Relaxed structures from a DFT study of interstitial H at the coincidence interface of Al3Sc(111) with N-terminated wurtzite AlN(000-1)

They can include metastable forms and reference structures, such as a clean host or a free molecule. Learned potentials proposed many of the starting structures, and made any amorphous part.

A periodic cell (Al133HN52Sc27), relaxed in r2SCAN with the first 42 atoms held:
213
Lattice="11.5584 0 0 -5.7792 10.0099 0 0.4357 -1.8215 26.6868" pbc="T T T"
Al 9.463 2.091 21.524
N 1.896 -0.734 21.646
N 5.02 0.044 21.645
N 8.093 0.797 21.587
N -0.288 1.554 21.588
N 5.932 3.157 21.632
N -2.54 3.924 21.591
N 0.586 4.606 21.641
N 3.678 5.422 21.628
N -1.651 6.96 21.646
N 4.521 8.515 21.634
N 2.839 2.342 21.706
N 6.767 6.238 21.708
N 1.432 7.695 21.701
Al 0.093 -0.245 22.242
Al 3.24 0.523 22.241
Al 6.345 1.363 22.238
Al 4.173 3.673 22.249
Al -1.172 5.153 22.244
Al 1.919 5.875 22.246
Al 4.947 6.727 22.242
Al -3.413 7.491 22.241
Al -0.34 8.261 22.237
Al 8.54 -0.987 22.253
Al 1.031 2.829 22.266
Al 7.252 4.425 22.26
Al 2.216 -0.417 24.783
Al 5.123 -0.433 24.786
Al 5.075 4.538 24.823
Al 2.209 4.629 24.821
Al -2.12 7.066 24.789
Al 3.72 7.064 24.816
Al 8.05 -0.421 24.884
Al 10.939 -0.405 24.853
Al 6.552 2.018 24.858
Al 0.74 2.106 24.886
Sc 3.612 2.074 24.883
Al 7.989 4.525 24.888
Al -0.712 4.599 24.859
Sc 6.587 7.032 24.88
Sc 0.801 7.121 24.885
Sc 9.444 2.069 24.973
Al 3.234 2.217 0.53
Al 1.772 4.75 0.534
Al 4.672 4.712 0.517
Al 0.328 7.239 0.518
Al 6.105 7.208 0.534
Al -3.989 9.74 0.529
Al -1.116 9.731 0.529
Al 1.812 9.729 0.533
Al 4.69 9.737 0.516
Sc 0.367 2.248 0.573
Sc 6.127 2.189 0.571
Al 9.03 2.213 0.568
Al -1.109 4.75 0.57
Al 7.544 4.712 0.568
Sc -2.583 7.24 0.575
Sc 3.23 7.23 0.569
Al 6.122 0.548 2.909
Sc 9.017 0.548 2.905
Al 0.345 0.556 2.913
Sc 3.228 0.556 2.898
Al -1.099 3.061 2.929
Al 1.788 3.065 2.909
Al 4.672 3.051 2.912
Al 7.563 3.05 2.927
Al -2.557 5.564 2.929
Sc 0.34 5.571 2.905
Al 3.225 5.562 2.912
Sc 6.108 5.556 2.905
Al -4.003 8.062 2.91
Al -1.11 8.068 2.913
Al 1.787 8.065 2.912
Al 4.674 8.059 2.911
Al 1.783 1.389 5.269
Al 4.672 1.388 5.269
Al 7.571 1.38 5.276
Al 10.452 1.385 5.282
Al 0.34 3.904 5.278
Sc 3.223 3.893 5.271
Al 6.114 3.893 5.28
Sc 9.006 3.891 5.294
Al -1.103 6.395 5.281
Al 1.783 6.397 5.276
Al 4.668 6.394 5.274
Al 7.551 6.39 5.279
Al -2.552 8.897 5.27
Sc 0.342 8.9 5.274
Al 3.23 8.894 5.275
Sc 6.118 8.891 5.274
Al 4.64 -0.293 7.629
Al 10.44 -0.261 7.63
Al 1.787 -0.248 7.631
Al 3.252 2.201 7.627
Sc 6.154 2.19 7.631
Sc 0.346 2.271 7.638
Al 4.693 4.726 7.626
Sc -2.599 7.209 7.639
Al 0.326 7.209 7.628
Sc 3.227 7.227 7.647
Al 7.548 -0.306 7.658
Al 9.012 2.228 7.666
Al -1.118 4.726 7.668
Al 1.811 4.726 7.658
Al 7.565 4.714 7.667
Al 6.101 7.25 7.659
Al 0.333 0.651 9.869
Al 4.755 3.008 9.855
Al -1.196 8.012 9.869
Al 6.056 0.387 9.995
Al 1.96 3.094 9.995
Al 3.299 5.544 10.014
Al 1.734 8.007 10.012
Al 4.649 8.133 10.018
Al -4.119 8.197 9.993
Sc 3.223 0.555 10.135
Sc 8.923 0.551 10.069
Al -1.139 3.083 10.064
Al 7.598 3.064 10.05
Al -2.561 5.515 10.064
Sc 0.376 5.493 10.066
Sc 6.156 5.624 10.067
Sc 0.103 -0.574 12.273
Al 6.42 1.624 12.31
Al 0.717 2.721 12.306
Sc 3.824 3.823 12.259
Al -3.184 7.284 12.29
Sc 0 8.426 12.261
Al 9.391 2.223 12.431
Al 7.397 4.375 12.422
Al -1.301 5.019 12.421
Al 1.943 6.209 12.427
Al 4.754 6.624 12.427
Al 2.988 8.854 12.44
H 3.24 0.544 13.331
N -3.428 7.47 14.238
N 6.362 1.325 14.268
N 0.999 2.852 14.261
N 4.091 3.626 14.342
N -0.31 8.28 14.341
N 8.576 -0.978 14.399
N 0.143 -0.246 14.365
N 3.239 0.546 14.36
N 9.456 2.074 14.366
N 7.234 4.409 14.354
N -1.2 5.166 14.354
N 1.89 5.938 14.375
N 5.014 6.696 14.376
Al 5.881 3.131 14.826
Al 0.574 4.654 14.843
Al 6.788 6.201 14.838
Al -1.634 6.978 14.824
Al 1.902 -0.776 14.863
Al 5.051 0.048 14.864
Al 8.131 0.804 14.872
Al -0.325 1.55 14.851
Al 2.763 2.366 14.858
Al -2.543 3.88 14.864
Al 3.668 5.429 14.878
Al 1.462 7.738 14.872
Al 4.567 8.49 14.88
N 2.783 2.329 16.746
N 5.898 3.12 16.741
N 6.802 6.212 16.746
N -1.657 6.972 16.74
N 1.926 -0.747 16.754
N 5.011 0.053 16.754
N 8.121 0.817 16.802
N -0.322 1.575 16.786
N -2.541 3.878 16.796
N 0.576 4.638 16.753
N 3.678 5.422 16.782
N 1.448 7.73 16.772
N 4.567 8.498 16.781
Al 8.562 -1.01 17.29
Al 0.133 -0.243 17.276
Al 3.236 0.549 17.317
Al 6.332 1.339 17.296
Al 9.461 2.09 17.331
Al 1.025 2.859 17.299
Al 4.12 3.624 17.288
Al 7.223 4.416 17.276
Al -1.194 5.179 17.273
Al 1.898 5.935 17.299
Al 5.019 6.704 17.3
Al -3.423 7.468 17.309
Al -0.322 8.252 17.29
N 8.546 -1.022 19.192
N 0.137 -0.251 19.177
N 3.232 0.549 19.21
N 6.318 1.332 19.187
N 1.055 2.853 19.194
N 4.129 3.624 19.194
N 7.218 4.436 19.182
N -1.186 5.191 19.176
N 1.896 5.929 19.203
N 5.012 6.71 19.204
N -3.429 7.473 19.21
N -0.323 8.256 19.199
N 9.464 2.089 19.329
Al 1.908 -0.746 19.749
Al 5.005 0.036 19.748
Al 8.047 0.737 19.683
Al -0.216 1.538 19.686
Al 5.906 3.139 19.743
Al -2.565 3.994 19.681
Al 0.581 4.641 19.748
Al 3.678 5.422 19.734
Al -1.647 6.974 19.747
Al 4.552 8.499 19.739
Al 2.826 2.347 19.779
Al 6.773 6.222 19.776
Al 1.44 7.705 19.767

A periodic cell (Al133N52Sc27), relaxed in r2SCAN with the first 42 atoms held:
212
Lattice="11.5584 0 0 -5.7792 10.0099 0 0.4357 -1.8215 26.6868" pbc="T T T"
Al 9.463 2.091 21.524
N 1.896 -0.734 21.646
N 5.02 0.044 21.645
N 8.093 0.797 21.587
N -0.288 1.554 21.588
N 5.932 3.157 21.632
N -2.54 3.924 21.591
N 0.586 4.606 21.641
N 3.678 5.422 21.628
N -1.651 6.96 21.646
N 4.521 8.515 21.634
N 2.839 2.342 21.706
N 6.767 6.238 21.708
N 1.432 7.695 21.701
Al 0.093 -0.245 22.242
Al 3.24 0.523 22.241
Al 6.345 1.363 22.238
Al 4.173 3.673 22.249
Al -1.172 5.153 22.244
Al 1.919 5.875 22.246
Al 4.947 6.727 22.242
Al -3.413 7.491 22.241
Al -0.34 8.261 22.237
Al 8.54 -0.987 22.253
Al 1.031 2.829 22.266
Al 7.252 4.425 22.26
Al 2.216 -0.417 24.783
Al 5.123 -0.433 24.786
Al 5.075 4.538 24.823
Al 2.209 4.629 24.821
Al -2.12 7.066 24.789
Al 3.72 7.064 24.816
Al 8.05 -0.421 24.884
Al 10.939 -0.405 24.853
Al 6.552 2.018 24.858
Al 0.74 2.106 24.886
Sc 3.612 2.074 24.883
Al 7.989 4.525 24.888
Al -0.712 4.599 24.859
Sc 6.587 7.032 24.88
Sc 0.801 7.121 24.885
Sc 9.444 2.069 24.973
Al 3.235 2.217 0.536
Al 4.673 4.712 0.522
Al 1.772 4.75 0.539
Al 0.327 7.238 0.522
Al 6.105 7.208 0.539
Al -3.989 9.741 0.536
Al -1.116 9.731 0.535
Al 1.812 9.73 0.538
Al 4.69 9.738 0.521
Sc 0.367 2.249 0.58
Sc 6.127 2.189 0.578
Al 9.031 2.213 0.573
Al -1.108 4.75 0.575
Al 7.544 4.713 0.573
Sc -2.583 7.24 0.582
Sc 3.231 7.23 0.577
Al 6.122 0.548 2.921
Sc 9.017 0.548 2.915
Al 0.346 0.557 2.924
Sc 3.229 0.556 2.912
Al -1.098 3.061 2.939
Al 1.789 3.065 2.92
Al 4.673 3.051 2.923
Al 7.563 3.05 2.937
Al -2.557 5.564 2.939
Sc 0.341 5.572 2.915
Al 3.225 5.563 2.923
Sc 6.109 5.556 2.915
Al -4.003 8.063 2.921
Al -1.11 8.068 2.924
Al 1.788 8.065 2.923
Al 4.675 8.059 2.922
Al 1.785 1.389 5.288
Al 4.671 1.387 5.288
Al 7.571 1.38 5.291
Al 10.452 1.384 5.298
Al 0.342 3.904 5.292
Sc 3.225 3.891 5.287
Al 6.114 3.895 5.295
Sc 9.007 3.892 5.306
Al -1.101 6.396 5.296
Al 1.784 6.397 5.291
Al 4.668 6.394 5.289
Al 7.551 6.391 5.293
Al -2.552 8.899 5.289
Sc 0.341 8.9 5.289
Al 3.231 8.894 5.29
Sc 6.12 8.893 5.29
Al 10.444 -0.262 7.649
Al 4.691 4.723 7.646
Al 0.327 7.213 7.647
Al 4.636 -0.29 7.659
Al 7.548 -0.305 7.672
Al 1.792 -0.245 7.662
Al 3.253 2.197 7.657
Sc 6.156 2.196 7.652
Al 9.013 2.227 7.68
Sc 0.342 2.269 7.659
Al -1.115 4.727 7.681
Al 1.812 4.725 7.671
Al 7.564 4.716 7.681
Sc -2.594 7.206 7.66
Sc 3.228 7.227 7.675
Al 6.103 7.251 7.673
Al 0.333 0.656 9.906
Al 4.76 3.006 9.892
Al -1.198 8.009 9.904
Al 6.057 0.394 10.006
Al 1.954 3.092 10.007
Al 3.299 5.539 10.045
Al 1.731 8.011 10.043
Al 4.654 8.134 10.049
Al -4.114 8.194 10.005
Sc 8.927 0.551 10.075
Al -1.137 3.086 10.086
Al 7.602 3.063 10.074
Al -2.563 5.514 10.086
Sc 0.376 5.496 10.072
Sc 6.155 5.622 10.074
Sc 3.224 0.554 10.232
Sc 0.157 -0.607 12.301
Al 6.419 1.627 12.317
Al 0.715 2.716 12.314
Sc 3.77 3.794 12.286
Al -3.18 7.284 12.298
Sc -0.002 8.486 12.287
Al 9.372 2.222 12.437
Al 7.406 4.394 12.428
Al -1.29 5.003 12.428
Al 1.929 6.215 12.432
Al 4.756 6.607 12.433
Al 3.001 8.863 12.445
N 0.996 2.848 14.247
N -3.425 7.469 14.224
N 6.36 1.329 14.252
N 4.091 3.629 14.345
N 7.233 4.41 14.35
N -1.199 5.165 14.35
N -0.307 8.276 14.344
N 8.577 -0.981 14.392
N 0.139 -0.248 14.369
N 3.238 0.546 14.445
N 9.455 2.073 14.362
N 1.892 5.94 14.369
N 5.011 6.697 14.37
Al 1.958 -0.722 14.85
Al 4.976 0.069 14.85
Al 2.783 2.289 14.845
Al 5.875 3.129 14.83
Al 0.579 4.646 14.843
Al 6.792 6.209 14.839
Al -1.632 6.984 14.829
Al 8.121 0.803 14.872
Al -0.321 1.545 14.856
Al -2.543 3.88 14.869
Al 3.669 5.423 14.888
Al 1.457 7.741 14.882
Al 4.572 8.493 14.89
N 5.899 3.117 16.743
N 6.799 6.207 16.745
N -1.659 6.972 16.742
N 1.904 -0.77 16.768
N 5.041 0.044 16.767
N 8.126 0.816 16.8
N -0.321 1.577 16.788
N 2.775 2.36 16.759
N -2.541 3.878 16.797
N 0.573 4.643 16.752
N 3.679 5.427 16.786
N 1.452 7.726 16.777
N 4.562 8.496 16.786
Al 3.236 0.548 17.241
Al 8.561 -1.01 17.294
Al 0.136 -0.248 17.277
Al 6.333 1.332 17.298
Al 9.464 2.089 17.33
Al 1.03 2.863 17.301
Al 4.115 3.623 17.288
Al 7.22 4.413 17.276
Al -1.195 5.182 17.274
Al 1.898 5.934 17.302
Al 5.02 6.704 17.303
Al -3.43 7.47 17.311
Al -0.32 8.258 17.29
N 8.545 -1.022 19.196
N 0.132 -0.25 19.182
N 3.232 0.549 19.184
N 6.321 1.335 19.192
N 1.051 2.855 19.199
N 4.132 3.627 19.198
N 7.218 4.437 19.184
N -1.186 5.19 19.178
N 1.896 5.928 19.206
N 5.012 6.71 19.208
N -3.429 7.468 19.215
N -0.322 8.251 19.204
N 9.462 2.09 19.332
Al 1.913 -0.741 19.733
Al 4.998 0.038 19.732
Al 8.046 0.738 19.683
Al -0.216 1.538 19.684
Al 5.906 3.138 19.741
Al -2.565 3.993 19.679
Al 0.581 4.639 19.747
Al 3.679 5.42 19.732
Al -1.647 6.974 19.744
Al 4.552 8.501 19.737
Al 2.827 2.34 19.761
Al 6.775 6.223 19.774
Al 1.438 7.705 19.765

A periodic cell (Al133HN52Sc27), relaxed in r2SCAN with the first 42 atoms held:
213
Lattice="11.5584 0 0 -5.7792 10.0099 0 0.4357 -1.8215 26.6868" pbc="T T T"
Al 9.463 2.091 21.524
N 1.896 -0.734 21.646
N 5.02 0.044 21.645
N 8.093 0.797 21.587
N -0.288 1.554 21.588
N 5.932 3.157 21.632
N -2.54 3.924 21.591
N 0.586 4.606 21.641
N 3.678 5.422 21.628
N -1.651 6.96 21.646
N 4.521 8.515 21.634
N 2.839 2.342 21.706
N 6.767 6.238 21.708
N 1.432 7.695 21.701
Al 0.093 -0.245 22.242
Al 3.24 0.523 22.241
Al 6.345 1.363 22.238
Al 4.173 3.673 22.249
Al -1.172 5.153 22.244
Al 1.919 5.875 22.246
Al 4.947 6.727 22.242
Al -3.413 7.491 22.241
Al -0.34 8.261 22.237
Al 8.54 -0.987 22.253
Al 1.031 2.829 22.266
Al 7.252 4.425 22.26
Al 2.216 -0.417 24.783
Al 5.123 -0.433 24.786
Al 5.075 4.538 24.823
Al 2.209 4.629 24.821
Al -2.12 7.066 24.789
Al 3.72 7.064 24.816
Al 8.05 -0.421 24.884
Al 10.939 -0.405 24.853
Al 6.552 2.018 24.858
Al 0.74 2.106 24.886
Sc 3.612 2.074 24.883
Al 7.989 4.525 24.888
Al -0.712 4.599 24.859
Sc 6.587 7.032 24.88
Sc 0.801 7.121 24.885
Sc 9.444 2.069 24.973
Al 3.24 2.212 0.536
Al 1.778 4.745 0.54
Al 4.679 4.708 0.522
Al 0.334 7.233 0.522
Al 6.111 7.204 0.539
Al -3.983 9.736 0.535
Al -1.11 9.727 0.536
Al 1.817 9.726 0.538
Al 4.695 9.733 0.522
Sc 0.372 2.244 0.578
Sc 6.134 2.187 0.578
Al 9.036 2.211 0.575
Al -1.104 4.743 0.577
Al 7.551 4.708 0.576
Sc -2.577 7.234 0.58
Sc 3.236 7.226 0.578
Sc 3.24 0.547 2.914
Al 6.134 0.541 2.92
Sc 9.026 0.54 2.92
Al 0.355 0.551 2.921
Al 4.687 3.042 2.924
Al 7.576 3.043 2.944
Al -1.091 3.054 2.943
Al 1.799 3.056 2.918
Sc 6.118 5.548 2.919
Al -2.546 5.553 2.944
Sc 0.352 5.564 2.918
Al 3.237 5.555 2.925
Al -3.992 8.054 2.917
Al -1.1 8.058 2.923
Al 1.8 8.056 2.924
Al 4.683 8.05 2.923
Al 1.796 1.38 5.28
Al 4.698 1.378 5.29
Al 7.588 1.365 5.302
Al 10.467 1.369 5.301
Al 0.36 3.894 5.293
Sc 3.242 3.883 5.277
Al 6.13 3.883 5.305
Sc 9.023 3.877 5.335
Al -1.086 6.385 5.296
Al 1.8 6.386 5.299
Al 4.686 6.381 5.298
Al 7.563 6.377 5.295
Al -2.535 8.878 5.283
Sc 0.362 8.885 5.277
Al 3.247 8.882 5.301
Sc 6.132 8.879 5.274
Al 1.829 -0.253 7.645
Al 4.643 -0.298 7.648
Al 3.276 2.16 7.649
Sc 0.365 2.262 7.644
Al 7.553 -0.321 7.698
Al 10.476 -0.269 7.658
Sc 6.191 2.179 7.671
Al 9.038 2.2 7.714
Al -1.087 4.715 7.701
Al 1.843 4.693 7.684
Al 4.715 4.689 7.661
Al 7.58 4.7 7.712
Sc -2.582 7.182 7.651
Al 0.331 7.205 7.653
Sc 3.244 7.204 7.683
Al 6.131 7.248 7.678
Al 0.5 0.653 9.892
Al 4.721 2.866 9.908
Al -1.256 8.099 9.892
Al 5.954 0.356 10.024
Al 2.043 2.963 10.024
Al 3.325 5.509 10.046
Al 1.721 8.004 10.031
Al 4.7 8.113 10.01
Al -4.043 8.293 10.024
Sc 8.96 0.529 10.137
Al -1.063 3.047 10.085
Al -2.528 5.532 10.108
Sc 0.407 5.466 10.085
Sc 6.183 5.62 10.089
Al 7.593 3.037 10.164
Sc 3.227 0.548 11.967
H 9.522 0.363 12.087
Sc 11.581 -0.544 12.283
Al 6.22 1.624 12.338
Al 0.768 2.756 12.337
Sc 3.849 3.824 12.302
Al -3.193 7.339 12.338
Sc -0.016 8.373 12.296
Al 9.382 2.39 12.422
Al 7.422 4.476 12.435
Al -1.258 5.079 12.443
Al 1.915 6.148 12.438
Al 4.779 6.616 12.431
Al 2.967 8.691 12.439
N 3.223 0.552 14.156
N 6.356 1.351 14.276
N 9.435 2.088 14.328
N 0.972 2.864 14.288
N -3.434 7.465 14.277
N 8.56 -0.977 14.36
N 0.111 -0.234 14.363
N 4.092 3.641 14.366
N 7.232 4.425 14.356
N -1.199 5.178 14.376
N 1.89 5.934 14.387
N 5.008 6.699 14.382
N -0.313 8.273 14.361
Al 1.919 -0.732 14.8
Al 4.99 0.069 14.799
Al 2.764 2.322 14.802
Al 5.881 3.147 14.841
Al -1.644 6.985 14.847
Al 8.114 0.812 14.856
Al -0.347 1.562 14.851
Al -2.548 3.895 14.871
Al 0.57 4.656 14.867
Al 3.664 5.434 14.9
Al 6.783 6.215 14.858
Al 1.454 7.738 14.884
Al 4.555 8.493 14.884
N 1.919 -0.734 16.72
N 4.997 0.061 16.719
N 2.777 2.327 16.716
N 5.898 3.129 16.748
N 8.118 0.818 16.787
N -0.339 1.582 16.782
N -2.547 3.881 16.798
N 0.572 4.646 16.769
N 3.672 5.428 16.795
N 6.792 6.216 16.759
N -1.662 6.977 16.754
N 1.448 7.736 16.776
N 4.556 8.502 16.78
Al 8.557 -1.002 17.296
Al 0.131 -0.237 17.26
Al 3.228 0.553 17.289
Al 6.321 1.337 17.278
Al 9.452 2.092 17.335
Al 1.025 2.858 17.286
Al 4.109 3.62 17.276
Al 7.218 4.422 17.285
Al -1.199 5.185 17.281
Al 1.893 5.94 17.309
Al 5.013 6.709 17.308
Al -3.432 7.486 17.297
Al -0.33 8.268 17.276
N 8.543 -1.017 19.195
N 0.135 -0.249 19.168
N 3.229 0.551 19.197
N 6.314 1.332 19.176
N 1.054 2.852 19.187
N 4.124 3.623 19.188
N 7.215 4.44 19.188
N -1.19 5.194 19.182
N 1.892 5.934 19.209
N 5.008 6.714 19.209
N -3.434 7.481 19.204
N -0.325 8.263 19.193
N 9.458 2.091 19.33
Al 1.906 -0.741 19.744
Al 5 0.04 19.743
Al 8.04 0.74 19.684
Al -0.217 1.539 19.682
Al 5.901 3.139 19.738
Al -2.568 3.996 19.684
Al 0.579 4.64 19.746
Al 3.676 5.422 19.733
Al -1.65 6.981 19.741
Al 4.551 8.504 19.738
Al 2.823 2.346 19.773
Al 6.772 6.228 19.773
Al 1.435 7.71 19.766

A periodic cell (Al133HN52Sc27), relaxed in r2SCAN with the first 42 atoms held:
213
Lattice="11.5584 0 0 -5.7792 10.0099 0 0.4357 -1.8215 26.6868" pbc="T T T"
Al 9.463 2.091 21.524
N 1.896 -0.734 21.646
N 5.02 0.044 21.645
N 8.093 0.797 21.587
N -0.288 1.554 21.588
N 5.932 3.157 21.632
N -2.54 3.924 21.591
N 0.586 4.606 21.641
N 3.678 5.422 21.628
N -1.651 6.96 21.646
N 4.521 8.515 21.634
N 2.839 2.342 21.706
N 6.767 6.238 21.708
N 1.432 7.695 21.701
Al 0.093 -0.245 22.242
Al 3.24 0.523 22.241
Al 6.345 1.363 22.238
Al 4.173 3.673 22.249
Al -1.172 5.153 22.244
Al 1.919 5.875 22.246
Al 4.947 6.727 22.242
Al -3.413 7.491 22.241
Al -0.34 8.261 22.237
Al 8.54 -0.987 22.253
Al 1.031 2.829 22.266
Al 7.252 4.425 22.26
Al 2.216 -0.417 24.783
Al 5.123 -0.433 24.786
Al 5.075 4.538 24.823
Al 2.209 4.629 24.821
Al -2.12 7.066 24.789
Al 3.72 7.064 24.816
Al 8.05 -0.421 24.884
Al 10.939 -0.405 24.853
Al 6.552 2.018 24.858
Al 0.74 2.106 24.886
Sc 3.612 2.074 24.883
Al 7.989 4.525 24.888
Al -0.712 4.599 24.859
Sc 6.587 7.032 24.88
Sc 0.801 7.121 24.885
Sc 9.444 2.069 24.973
Al 3.232 2.222 0.535
Al 4.67 4.719 0.52
Al 1.768 4.756 0.538
Al 0.324 7.243 0.522
Al 6.102 7.214 0.538
Al -3.992 9.746 0.534
Al -1.119 9.738 0.534
Al 1.808 9.736 0.538
Al 4.686 9.743 0.519
Sc 6.125 2.197 0.573
Al 9.027 2.221 0.575
Sc 0.363 2.255 0.578
Al 7.543 4.718 0.573
Al -1.112 4.754 0.577
Sc -2.586 7.245 0.58
Sc 3.227 7.236 0.577
Al 0.339 0.57 2.921
Sc 3.221 0.567 2.911
Al 6.118 0.56 2.912
Sc 9.014 0.557 2.916
Al -1.106 3.073 2.943
Al 1.781 3.077 2.915
Al 4.669 3.063 2.916
Al 7.562 3.063 2.938
Al -2.562 5.571 2.942
Sc 0.336 5.582 2.917
Al 3.219 5.576 2.921
Sc 6.102 5.57 2.913
Al -4.007 8.072 2.918
Al -1.116 8.077 2.921
Al 1.784 8.075 2.923
Al 4.667 8.07 2.921
Al 1.764 1.41 5.28
Al 4.671 1.408 5.268
Al 7.567 1.392 5.281
Al 10.443 1.397 5.303
Al 0.335 3.923 5.298
Sc 3.215 3.912 5.269
Al 6.107 3.915 5.285
Sc 9.001 3.906 5.336
Al -1.107 6.411 5.297
Al 1.775 6.414 5.302
Al 4.656 6.416 5.294
Al 7.541 6.408 5.293
Al -2.56 8.907 5.281
Sc 0.337 8.915 5.272
Al 3.222 8.911 5.304
Sc 6.109 8.907 5.274
Al 4.61 -0.262 7.636
Al 3.239 2.196 7.63
Sc 6.156 2.21 7.602
Al 4.689 4.742 7.634
Sc -2.607 7.224 7.65
Al 7.52 -0.282 7.684
Al 1.795 -0.212 7.655
Al 10.448 -0.235 7.671
Al 9.001 2.228 7.708
Sc 0.327 2.297 7.66
Al 1.813 4.73 7.682
Al 7.552 4.741 7.703
Al -1.111 4.754 7.707
Al 0.306 7.239 7.652
Sc 3.215 7.25 7.699
Al 6.103 7.288 7.684
Al 4.683 2.946 9.795
Al 0.443 0.693 9.919
Al -1.292 8.145 9.902
Al 5.867 0.444 10.034
Al 2.029 3.005 10.03
Al 1.684 8.039 10.035
Al -4.076 8.336 10.017
Sc 8.858 0.58 10.13
Al -1.119 3.074 10.129
Al 7.553 3.11 10.065
Sc 0.383 5.503 10.079
Al 3.302 5.532 10.054
Al -2.539 5.589 10.128
Sc 6.167 5.668 10.085
Al 4.643 8.174 10.059
Sc 3.191 0.506 11.973
Sc 0.069 -0.555 12.315
Al 0.789 2.707 12.341
Sc 4.01 3.797 12.279
Al -3.213 7.364 12.324
Sc -0.025 8.372 12.294
Al 6.504 1.437 12.398
Al 7.395 4.441 12.42
Al -1.249 4.989 12.428
Al 1.944 6.185 12.431
Al 4.761 6.622 12.427
Al 9.343 2.24 12.451
H 5.874 3.047 12.534
Al 2.957 8.847 12.452
N 3.244 0.542 14.157
N 6.398 1.301 14.329
N 0.982 2.847 14.281
N 7.247 4.413 14.348
N -3.419 7.448 14.267
N 0.129 -0.247 14.386
N 9.459 2.073 14.378
N 4.091 3.632 14.373
N -1.193 5.158 14.353
N 1.897 5.929 14.371
N 5.014 6.697 14.37
N -0.303 8.252 14.359
N 2.806 9.016 14.407
Al 1.941 -0.746 14.804
Al 5.01 0.048 14.811
Al 2.777 2.316 14.797
Al 5.893 3.121 14.811
Al 6.791 6.199 14.849
Al -1.632 6.963 14.841
Al 8.148 0.789 14.904
Al -0.328 1.55 14.871
Al -2.54 3.879 14.872
Al 0.58 4.645 14.854
Al 3.668 5.421 14.89
Al 1.468 7.728 14.887
Al 4.571 8.481 14.904
N 1.933 -0.747 16.723
N 5.005 0.047 16.727
N 2.785 2.316 16.715
N 5.907 3.117 16.735
N -1.653 6.962 16.749
N 8.135 0.806 16.823
N -0.322 1.572 16.798
N -2.538 3.876 16.802
N 0.58 4.637 16.759
N 3.679 5.423 16.789
N 6.799 6.206 16.753
N 1.453 7.724 16.781
N 4.571 8.489 16.795
Al 8.568 -1.017 17.305
Al 0.146 -0.248 17.266
Al 3.237 0.544 17.291
Al 6.329 1.33 17.277
Al 9.466 2.088 17.342
Al 1.038 2.851 17.289
Al 4.121 3.611 17.265
Al 7.223 4.41 17.279
Al -1.19 5.175 17.282
Al 1.9 5.93 17.308
Al 5.022 6.696 17.311
Al -3.423 7.472 17.296
Al -0.324 8.255 17.279
N 8.548 -1.027 19.202
N 0.142 -0.255 19.173
N 3.233 0.546 19.199
N 6.316 1.328 19.178
N 1.06 2.85 19.189
N 4.129 3.619 19.183
N 7.218 4.434 19.185
N -1.184 5.189 19.183
N 1.897 5.926 19.209
N 5.013 6.706 19.211
N -3.429 7.474 19.204
N -0.322 8.256 19.195
N 9.465 2.089 19.336
Al 1.912 -0.746 19.745
Al 5.004 0.035 19.742
Al 8.045 0.736 19.68
Al -0.212 1.535 19.683
Al 5.904 3.134 19.737
Al -2.564 3.992 19.683
Al 0.584 4.636 19.747
Al 3.68 5.415 19.732
Al -1.646 6.975 19.742
Al 4.556 8.497 19.738
Al 2.829 2.342 19.772
Al 6.776 6.221 19.773
Al 1.439 7.703 19.767
